Calculations on a pair made of an interstitial F atom and a Ti-on-Zr substitution in monoclinic zirconium(IV) oxide (charge -2, spin 1/2, about C1 symmetry, nucleus: O with 1 Ti at 2.00 Å and 2 Zr at 2.03 to 2.04 Å, 2.0 Å from the atom with the most spin) with HSE06 hybrid DFT yield a ¹⁷O principal hyperfine coupling constant (smallest in magnitude) of 0.37 MHz, a ¹⁷O HFC principal value A_ii (second largest in magnitude) of 6.22 MHz, a ¹⁷O HFC principal value A_ii (greatest in magnitude) of 7.43 MHz and a core-polarisation term of the isotropic ¹⁷O HFCC of 0.07 MHz. Calculations on Si on Hf's site next to interstitial Cu in monoclinic HfO2 in P21/c (charge 0, spin 1/2, about C1 symmetry, nucleus: O with 3 Hf at 2.04 to 2.21 Å and 1 Cu at 2.22 Å, 2.22 Å from the atom with the most spin) with HSE06 hybrid DFT yield a ¹⁷O principal hyperfine coupling constant (smallest in magnitude) of -24.5 MHz, a ¹⁷O HFC principal value A_ii (second largest in magnitude) of -24.6 MHz, a ¹⁷O HFC principal value A_ii (greatest in magnitude) of -37.2 MHz and a core-polarisation term of the isotropic ¹⁷O HFCC of 2.87 MHz. Calculations on a pair made of an Y-on-Hf substitution and a Si-on-Hf antisite defect in HfSiO4 (hafnium(IV) silicate) in I41/amd (charge -2, spin 1/2, about C1 symmetry, nucleus: O with 1 Si at 1.59 Å and 1 Hf at 2.08 Å, 2.72 Å from the atom with the most spin) with HSE06 hybrid DFT yield a ¹⁷O principal hyperfine coupling constant (smallest in magnitude) of -58.4 MHz, a ¹⁷O HFC principal value A_ii (second largest in magnitude) of -58.4 MHz, a ¹⁷O HFC principal value A_ii (greatest in magnitude) of -74.2 MHz and a core-polarisation term of the isotropic ¹⁷O HFCC of 3.18 MHz. With HSE06 hybrid DFT, we obtain for a Re-on-Al substitution in corundum (aluminum(III) oxide) (charge -1, spin 1/2, about C1 symmetry, nucleus: O with 3 Al at 1.81 to 1.93 Å and 1 Re at 2.09 Å, 2.09 Å from the atom with the most spin) a ¹⁷O principal hyperfine coupling constant (smallest in magnitude) of 2.77 MHz, a ¹⁷O HFC principal value A_ii (second largest in magnitude) of 4.67 MHz, a ¹⁷O HFC principal value A_ii (greatest in magnitude) of -13.5 MHz and a core-polarisation term of the isotropic ¹⁷O HFCC of 2.95 MHz. Calculations on a pair made of a Ti-on-Mg substitution and a Ga-on-Mg substitution in MgO (magnesium monoxide) in Fm-3m (charge -1, spin 1, about C2v symmetry, nucleus: O with 5 Mg at 2.05 to 2.15 Å and 1 Ga at 2.18 Å, 4.56 Å from the atom with the most spin, mean of 2 alike) with HSE06 hybrid DFT yield a ¹⁷O principal hyperfine coupling constant (smallest in magnitude) of 5.56 MHz, a ¹⁷O HFC principal value A_ii (second largest in magnitude) of 5.60 MHz, a ¹⁷O HFC principal value A_ii (greatest in magnitude) of 7.24 MHz and a core-polarisation term of the isotropic ¹⁷O HFCC of -0.43 MHz. Calculations on a pair made of a Sn-on-Ga substitution and a Ca-on-Ga substitution in beta-gallium sesquioxide (charge +1, spin 1/2, on the Ga site with 6 O at a mean 2.00 Å and the Ga site with 6 O at a mean 2.00 Å, about C1 symmetry, nucleus: O with 2 Ga at 1.90 to 2.06 Å and 1 Ca at 2.30 Å, with the most spin) with HSE06 hybrid DFT yield a ¹⁷O principal hyperfine coupling constant (smallest in magnitude) of 67.9 MHz, a ¹⁷O HFC principal value A_ii (second largest in magnitude) of 71.0 MHz, a ¹⁷O HFC principal value A_ii (greatest in magnitude) of -306 MHz and a core-polarisation term of the isotropic ¹⁷O HFCC of 106 MHz. Calculations on a pair made of a N-on-O substitution and a Ga-on-Hf substitution in ordered Hf0.5Zr0.5O2 in Pc (polar orthorhombic phase, Hf and Zr in alternate (001) planes, charge +3, spin 1/2, on the O site with 1 Hf and 2 Zr at a mean 2.11 Å, about C1 symmetry, nucleus: O with 1 N at 1.30 Å, 1 Zr at 2.20 Å and 1 Hf at 2.42 Å, 1.3 Å from the atom with the most spin) with HSE06 hybrid DFT yield a ¹⁷O principal hyperfine coupling constant (smallest in magnitude) of 16.4 MHz, a ¹⁷O HFC principal value A_ii (second largest in magnitude) of 18.6 MHz, a ¹⁷O HFC principal value A_ii (greatest in magnitude) of -123 MHz and a core-polarisation term of the isotropic ¹⁷O HFCC of 37.6 MHz.